AlIn3AsSb3 [R3m] / GGA-PBEsol / modulus of rigidity (Hill average) 22.37 GPa / isotropic Young's modulus in the Voigt–Reuss–Hill (VRH) scheme 57.89 GPa / Γ-point frequency of the computational cell's topmost phonon branch 302.4 cm-1 / E_mix (ref. In4AsSb3 and Al4AsSb3, both P-43m) 6.086 meV per atom / polycrystalline Poisson's ratio ν (Hill average) 0.294 / estimated Vickers hardness (empirical correlation) 3.378 GPa
AuAlSe2 [Pmn21], sheet, 2 layers / PBE+D3 / electron affinity 4.27 eV
monoclinic ordered Cd0.5Hg0.5Br2 [C2/m], 2D slab, thickness of 2 layers / PBE+D3(BJ) / m_e* 0.37 m_e
orthorhombic zinc monoarsenide, (010) surface plane, 7.3 Å slab / MACE-MPA-0 (machine-learned potential) / γ_surf 0.53 J m⁻²
monoclinic ordered Hf0.5Ti0.5O2 [P2/c] / MACE-MPA-0 (machine-learned potential) / volume 13.0 Å³/atom
monoclinic molybdenum rhenium sulfide (MoReS4) [Cm], 2D slab, 1 monolayer / vdW-DF-cx (remark: doubtful: it includes the strain energy of another functional's geometry) / E_form -0.71 eV/atom
triclinic zinc cadmium mercury telluride (ZnCd2Hg3Te6) [P1] / GGA-PBEsol / E_mix (ref. ZnHgTe2 and CdHgTe2, both Cm) 1.722 meV per atom
hexagonal Ti4InC2Sb [P-6m2], (11-20) surface plane, 8.0 Å slab / GGA-PBE / average nearest-neighbor distance ⟨d_NN⟩ 2.272 Å / height difference between the highest and lowest nuclei in the film 7.595 Å / minimum atomic pair distance r_min 2.001 Å
orthorhombic ordered Sn0.5Si0.5O2 [Cmmm], (010) surface plane, 9.7 Å slab / GGA-PBE / IP 6.82 eV
rhombohedral sodium lutetium sulfide [R-3m], (11-20) surface plane, 3.9 Å slab / r²SCAN / computed bandgap energy 3.56 eV
orthorhombic ordered Zr0.5Ti0.5Si [Pmn21], (100) surface plane, 5.5 Å slab / GGA-PBEsol / density of states within about 0.2 eV of the Fermi energy 0.552 states/eV per atom
Pb5SSe2Te2 [R3m] / MACE-MPA-0 (machine-learned potential) (remark: without LO-TO splitting) / highest phonon wavenumber at q = 0 (without LO–TO splitting) 211 cm-1